Calculated properties

An O atom (bonded to 1 Ga and 2 Zn at 1.79 to 2.01 Å) in amorphous GaZnO_x (Ga/Zn = 1/1) (defect-free, quenched sample 6) was studied in LAK on r2SCAN geometries (remark: such values missed their lab check; a learned potential made the glass; the sign means little, as η is near 1), where its ¹⁷O QCC (C_Q) equals 4.37 MHz. Within RPBE, the asymmetric 104° (2 -3 5)/(-1 0 -1) GB in MnP-type NiSi with interstitial O (site ranked 49 of 156 from the most stable by a learned potential, 0.79 solute atoms per nm²) (remark: not checked against measurements; may depend on the cell's size) is found to have an impurity segregation energy measured from its most stable position in bulk NiSi (negative if trapped) of -0.77 eV. Within ωB97M-V/C-PCM//B3LYP-D4, the HF-mediated splitting of the Sc–O bond in the Sc(OH)2(H2O)-OSi(OH)3 cluster model of scandium silicate in aqueous media (3 further explicit waters, etchant at 1 mol/L, a path on which the metal first binds the new group) (remark: this method missed its lab check; includes the metal's uptake of water; the metal may hold too few waters; forms with a further bridge, which can be much lower, were left out) is found to have a Gibbs free energy of the reactant complex relative to the separated reactants at 25 °C of -77.6 kJ mol⁻¹, a first transition-state free energy referenced to the reactants at infinite separation (scandium–fluorine bond formation, 25 °C) of -42.7 kJ mol⁻¹, a Gibbs free energy of the intermediate (bond intact, new non-water ligand on the metal) relative to the separated reactants at 25 °C of -110.3 kJ mol⁻¹, a Gibbs energy of the Sc–O cleavage transition state (TS2) at 25 °C measured from the reactants at infinite separation of -55.2 kJ mol⁻¹ and a relative Gibbs energy of the post-reaction complex (25 °C, separated reactants as zero) of -91.3 kJ mol⁻¹. Within LAK on r2SCAN geometries, crystalline silicon (Fd-3m) doped to 1.5×10²¹ cm⁻³ with substitutional titanium (3.12 atomic percent) (periodic array of neutral dopants, at the undoped r2SCAN lattice, no spin-orbit coupling) (remark: not checked against measurements) is found to have a mean energy of the Ti d level in the valence band (above the valence band edge) of -0.49 eV, a bottom of the Ti d level in the valence band (above the valence band edge) of -1.25 eV, a top of the Ti d level in the valence band (above the valence band edge) of -0.070 eV, a filling of the Ti d level in the valence band of 100 % and a share on Ti of the Ti d level in the valence band of 34 %. the reaction H2* → 2 H* on Si-terminated tetragonal WSi2(112) precovered with 12.1 O per nm² (1.24 nm² cell) was studied in RPBE//rev-vdW-DF2 (remark: the surface itself rearranges; the layer rearranges into a higher form than its reference, and a lower one may exist; the barrier may be too high, as the path starts above the reactants' lowest state; may include a further rebuilding of the surface; the products may have a lower form, or attract), where its reverse barrier height, E_b,rev, from products at infinite separation on the surface equals 0.96 eV. A C atom (in C4H10N; bonded to N and 3 C) of the adsorbed product of the step SiH2(NHtBu)2 → SiH2(NHtBu)* + NHtBu* on clean TiN(100) surface (coverage 0.86 per nm²) was studied in RPBE ΔSCF on r2SCAN+rVV10 geometries (remark: its lab check passed, but had no case like this; the program warned about the relaxation's electronic state; the product may have lower forms; the hole is probably overscreened in this small cell), where its C 1s binding energy (referenced to the Fermi level, calibrated to one measured line) equals 286.92 eV. The recoil ejection of AlF from the surface of α-Al2O3(0001), initially bare, with O replaced by 2 F at 5.1 per nm² (kick along the outward normal to the group AlF as a whole with ligands that it shared with its neighbours, which has 2 Al-O, 2 Al-F and 1 F-Al bonds to the surface and whose Al lies 1.70 Å below the highest atom, 1.37 nm² cell at 0 K, one trajectory after a recoil of 16.07 eV, the departing fragment being the kicked atoms with any ligands that hung on them, less any that have broken away) was studied in r2SCAN molecular dynamics, where its retarding force on the leaving fragment at 6.69 fs equals 9.60 eV/Å, its retarding force on the leaving fragment at 14.1 fs equals 8.18 eV/Å, its retarding force on the leaving fragment at 24.62 fs equals 4.97 eV/Å, its retarding force on the leaving fragment at 35.84 fs equals 1.33 eV/Å, its retarding force on the leaving fragment at 49.77 fs equals 0.69 eV/Å and its retarding force on the leaving fragment at 63.32 fs equals -0.18 eV/Å. Within RPBE//rev-vdW-DF2, the reaction Rh(Cp)* + H* → Rh* + CpH* on Rh(100) (remark: this method puts whole depositions too far uphill) is found to have a ΔE_r (each adsorbed species calculated separately) of 0.79 eV.